Simulation summary

## (11-20) HfMoN<sub>2</sub> surface [P-6m2], film 7.3 angstroms in thickness
r2SCAN results
remark: doubtful: it includes the strain energy of another functional's geometry
surface energy: 1.37 J/m²

## (11-20) Ga<sub>3</sub>AsSb<sub>2</sub> surface [P3m1], film 8.5 angstroms in thickness
CHGNet 0.3.0 (machine-learned potential) results
surface energy: 0.21 J/m²

## Cd<sub>6</sub>SSe<sub>5</sub> [R3], Cu on the Cd site (site 1 of 4), 1 out of 12
r2SCAN results
remark: doubtful: the moment doesn't fit the electron count, so bands are partly filled on this k-mesh
net spin moment of the cell: 0.552 μB
largest spin moment on one atom: 0.212 μB

## TiCu [P-6m2], (11-20) surface, 5.4 Å film
PET-MAD-S 1.6 (machine-learned potential) results
surface energy: 1.73 J/m²

## MgMnRh<sub>4</sub>O<sub>8</sub> [F-43m]
optB88-vdW results
largest spin moment on one atom: 4.377 μB

## (100) MgSiO<sub>3</sub> surface [C2/m], film 12.6 angstroms in thickness
PBE results
surface energy: 0.12 J/m²

## HfSnS3Se [P3m1], neutral Sn interstitial, 24-atom cell, from the pure elements
PET-OMat-S+D3(BJ) (machine-learned potential) results
formation energy: 1.09 eV

## SnSi<sub>5</sub> [P3m1]
PBEsol results
remark: doubtful: it includes the strain energy of another functional's geometry
formation energy: 0.10 eV per atom

## (001) WMoC surface [P2<sub>1</sub>/c], film 9.1 angstroms in thickness
LDA results
density of states within about 0.2 eV of the Fermi level: 0.613 states/eV per atom

## α-cristobalite SiO2 [P41212], Sb substituting for Si, 1 in 8
LDA results
remark: doubtful: it includes the strain energy of another functional's geometry
substitution energy: 6.83 eV

## GeSiO<sub>4</sub> [Cmmm]
PBE0@PBE results
theoretical widest gap near the Fermi level: 5.402 eV
theoretical gap between filled and empty levels: 5.402 eV

## Y2CH2 [P-3m1]
revPBE results
remark: doubtful
density of states within about 0.2 eV of the Fermi level: 0.085 states/eV per atom

## YCu<sub>4</sub>Al<sub>8</sub> [Immm], neutral antisite Y on the Al sublattice (14-fold site), 26-atom cell, μ<sub>i</sub> = μ<sub>i</sub>(pure element)
PBEsol results
formation energy: 0.87 eV

## CuVOTe [P4/nmm], (100) surface, 5.4 Å film
PBEsol results
work function: 3.98 eV

## (100) Zn<sub>3</sub>SeTe<sub>2</sub> surface [Imm2], film 8.4 angstroms in thickness
Stillinger-Weber (force field) results
surface energy: 0.77 J/m²

## Si<sub>3</sub>GeO<sub>8</sub> [C2]
PBEsol results
formation energy: -2.55 eV per atom

## (001) Sc<sub>2</sub>InN<sub>3</sub> surface [Immm], film 9.6 angstroms in thickness
PBEsol results
electron affinity: 3.10 eV

## YTaCl8 [P2]
LDA results
formation energy: -1.87 eV per atom

## Ni<sub>2</sub>AlSb [Pmn2<sub>1</sub>]
PBE results
lattice constant a: 3.863 Å
lattice constant b: 5.688 Å
lattice constant c: 5.441 Å
density: 7.393 g/cm³
mean distance to the nearest neighbour: 2.482 Å
shortest distance between two atoms: 2.424 Å

## LiBiHf<sub>2</sub>O<sub>6</sub> [R3], Na on the Li site, 1 out of 4
HSE06@PBE results
theoretical widest gap near the Fermi level: 4.253 eV
theoretical gap between filled and empty levels: 4.253 eV

## GeBiSbTe4 [R3m], Ga_Ge defect, 1 out of 4
PET-OMAD-S (machine-learned potential) results
remark: doubtful: it includes the strain energy of another functional's geometry
substitution energy: -0.17 eV

## CdSnMoO6 [P312], (11-20) surface, 5.3 Å film
revTPSS results
electron affinity: 4.88 eV

## PbZnS<sub>2</sub> [R3m], Br on the S site (3-fold site), 1 out of 14
r2SCAN+rVV10 results
substitution energy: 0.27 eV

## CdSnO3 [C2/m], (100) surface, 11.6 Å film
optB88-vdW results
surface energy: 0.84 J/m²